DFT results

| formula | symmetry | method | remark | calculated electronic band gap [eV] | experimental value |
|---|---|---|---|---|---|
| As1 P1 Ru1 | Pmn21, orthorhombic | HSE06 | - | 1.01 | As1 P1 Ru1 (phase not stated): optical gap 0.8 eV (298 K, approximate, sintered powder, diffuse reflectance) |
| SmDyNCl3 | C2/m | r²SCAN+rVV10 | 4f levels left out | 2.28 | - |
| C10H10N2O2S | Cc, monoclinic | HSE06 | - | 4.31 | - |
| N2 S1 Th2 | P-3m1, trigonal | HSE06 | - | 2.42 | - |
| Ca1 O8 P2 W1 | C2/m, monoclinic | HSE06 | - | 1.87 | - |
| silver metaphosphate | Pnma, orthorhombic | r2SCAN | - | 2.40 | - |
| Ca2 Ir1 Ru1 Sn4 | Amm2, orthorhombic | r2SCAN | - | 0.00 | - |
| Cs4HgP2S8 | P-1 | HSE06 | - | 3.30 | - |